First-principles data

Ru at a symmetric tilt GB (Σ11, GB plane (113), rotation axis [1-10]) in Mo (bcc), dopant on Mo site, 1.01 dopant atoms/nm² / r2SCAN meta-GGA / shortest Ru–Mo interatomic distance: 2.45 angstrom / Bader charge of the Ru solute: -1.00 e / solute-induced expansion normal to the boundary (relative to the clean boundary): -0.02 angstrom